Task: estimate the HSE06 result for tetragonal K2CdZr(C2O4)4·8H2O in I-4.
Answer: calculated minimum vertical gap between the valence and conduction bands 4.73 eV and calculated band gap including spin-orbit coupling 4.73 eV